Computed values

formula & system & theory & remark & surface-normal KE of Cu (t = 15.43 fs) [eV] & surface-normal KE of Cu (t = 32.56 fs) [eV] & surface-normal KE of Cu (t = 46.33 fs) [eV] & surface-normal KE of Cu (t = 62.44 fs) [eV] & surface-normal KE of Cu (t = 81.45 fs) [eV] & surface-normal KE of Cu (t = 101.61 fs) [eV] \\
\hline
bare Cu(100) & recoil ejection of Cu from the surface, kick 50° from the outward normal at a random open azimuth to the Cu atom, which has 8 Cu-Cu bonds to the surface and is outermost, 1.01 nm² cell at 0 K, one trajectory after a recoil of 8.799 eV & r2SCAN molecular dynamics & may be off, as the trajectory didn't conserve energy well & 3.42 & 3.58 & 3.49 & 2.92 & 2.16 & 1.46 \\